DFT results

1. sapphire (Al2O3), (La_Al + Cl_O) complex, charge +1, atom: Cl with 3 Al at 2.14 to 2.24 Å, 1 La at 2.66 Å and 7 O at 2.68 to 2.76 Å, part of the defect: HSE06 ΔSCF on r²SCAN geometries (remark: such values missed their lab check, which had only other elements) Cl 2p core-level shift with respect to Cl_O in the +1 charge state -0.38 eV